DFT results

Q: What does DFT-r2SCAN give for a dilute Re dopant in delta-HfN?
A: The enthalpy of solution of Re is 3.54 eV, the solution energy of Re at the solubility limit is 3.64 eV and the Re-induced volume change per dopant atom is -2.9 Å3.

Q: What does DFT-r2SCAN give for the (21-31) face of Sn$_{2}$Zr in P6$_{2}$22, #180?
A: The surface energy is 1.2 J/m^2.

Task: estimate the DFT-r2SCAN result for Sr7Pd24ZrO32 in Im-3.
Answer: volume per atom 12 A^3/atom

Q: What does DFT-PBEsol give for Zn$_{8}$Pd$_{3}$La$_{3}$ in Immm, #71?
A: The net magnetic moment μ is 0.0 Bohr magnetons per atom.

Q: What does an optimally tuned hybrid (PBE-based, with a spin-orbit correction) give for Rb$_{2}$Te$_{3}$ in Pnma, #62?
A: The theoretical difference between the minimum direct gap and the fundamental gap with the optimally tuned hybrid functional is 0.15 eV.

Q: What does DFT-r2SCAN give for a neutral Mn vacancy in MnGaAl2 in I4/mmm?
A: The total magnetic moment change ΔM upon vacancy formation is 3.56 μB.

Q: What does DFT-r2SCAN give for Mo$_{2}$PrKO$_{8}$ in I-4, #82?
A: The bulk modulus is 76 GPa.

Task: estimate the RPBE result for the (0001) surface of K2AuZn in R3m.
Answer: H adsorption energy (RPBE) 0.147 eV, adsorption energy of CO calculated with the RPBE functional -0.17 eV and energy of adsorption of H minus that of CO using the Hammer–Hansen–Nørskov revised PBE (RPBE) functional 0.31 eV

Q: What does RPBE give for the (010) face of Ta$_{4}$TiB$_{6}$ in Cmmm, #65 (slab: large)?
A: The H adsorption energy (RPBE) is -0.994 eV.

Q: What does DFT-r2SCAN give for ilmenite-type SnTiO$_{3}$?
A: The volume per atom is 16 A^3/atom.

Q: What does rev-vdW-DF2 give for Sn$_{2}$SrBr$_{6}$ in C2/m, #12?
A: The net magnetic moment μ is 0.0 Bohr magnetons per atom.

Q: What does DFT-r2SCAN give for Na4CuTeO6 in C2/c?
A: The E$_{f}$ is -1.6 eV/atom.